Within r²SCAN, GdRhIn (space group P-62m) is found to have a volumetric mass density of 9.67 g/cm3, a formation energy ΔE_cp relative to the most competing phases of 7 meV/atom, an E_coh per atom of 4.75 eV atom⁻¹ and a density of states at the Fermi energy of 0.60 per eV per atom.

CsRbCd2I6 (space group P63/mmc) was studied in r²SCAN+rVV10, where its volumetric mass density equals 4.83 g/cm3, its formation energy ΔE_cp relative to the most competing phases equals 41 meV/atom and its E_coh per atom equals 2.40 eV atom⁻¹.

Within r²SCAN+U, Li2U4O13 (space group I4/mmm) is found to have a volumetric mass density of 6.52 g/cm3 and a formation energy ΔE_cp relative to the most competing phases of 24 meV/atom.

hexagonal FeInO3 (space group P63/mmc) was studied in r²SCAN+rVV10, where its volumetric mass density equals 6.24 g/cm3, its formation energy ΔE_cp relative to the most competing phases equals 16 meV/atom and its E_coh per atom equals 5.03 eV atom⁻¹.

NaOsO3 (space group Pnna) was studied in r²SCAN, where its volumetric mass density equals 7.29 g/cm3, its formation energy ΔE_cp relative to the most competing phases equals 19 meV/atom and its E_coh per atom equals 4.97 eV atom⁻¹.

KCo4Be2As2 (space group P4/mmm) was studied in r²SCAN, where its volumetric mass density equals 5.57 g/cm3, its formation energy ΔE_cp relative to the most competing phases equals 103 meV/atom, its E_coh per atom equals 3.87 eV atom⁻¹ and its density of states at the Fermi energy equals 0.51 per eV per atom.

Within r²SCAN+D4, BiHg3Br3 (space group P31m) is found to have a volumetric mass density of 7.79 g/cm3 and a formation energy ΔE_cp relative to the most competing phases of 56 meV/atom.

Within r²SCAN, Lu2CoIn (space group Fm-3m) is found to have a volumetric mass density of 10.01 g/cm3, a formation energy ΔE_cp relative to the most competing phases of 46 meV/atom, an E_coh per atom of 4.28 eV atom⁻¹ and a density of states at the Fermi energy of 0.31 per eV per atom.

Within r²SCAN+U, NiCrIO6 (space group P42nm) is found to have a volumetric mass density of 5.85 g/cm3.

Within r²SCAN+U, Li3Co5O10 (space group C2/c) is found to have a volumetric mass density of 4.71 g/cm3 and a formation energy ΔE_cp relative to the most competing phases of 50 meV/atom.

Na5InS4 (space group I222) was studied in r²SCAN, where its volumetric mass density equals 2.39 g/cm3 and its E_coh per atom equals 3.15 eV atom⁻¹.

Sc2Mo2AlC3 (space group P63/mmc) was studied in r²SCAN, where its volumetric mass density equals 5.59 g/cm3, its E_coh per atom equals 6.10 eV atom⁻¹ and its density of states at the Fermi energy equals 0.52 per eV per atom.

Within r²SCAN, Ti2Ru4GaAs (space group P4/mmm) is found to have a volumetric mass density of 9.70 g/cm3, an E_coh per atom of 5.75 eV atom⁻¹ and a density of states at the Fermi energy of 0.01 per eV per atom.

Within GGA-PBE, double perovskite Ba2MgTeO6 is found to have a volumetric mass density of 6.26 g/cm3, a formation energy ΔE_cp relative to the most competing phases of -56 meV/atom and an E_coh per atom of 4.89 eV atom⁻¹.

La2CrReN6 (space group Fm-3m) was studied in GGA-PBEsol, where its volumetric mass density equals 8.68 g/cm3 and its density of states at the Fermi energy equals 0.45 per eV per atom.

Within r²SCAN+rVV10, PmAgSb2 (space group P4/nmm) is found to have a volumetric mass density of 8.19 g/cm3, a formation energy ΔE_cp relative to the most competing phases of -64 meV/atom and a density of states at the Fermi energy of 0.20 per eV per atom.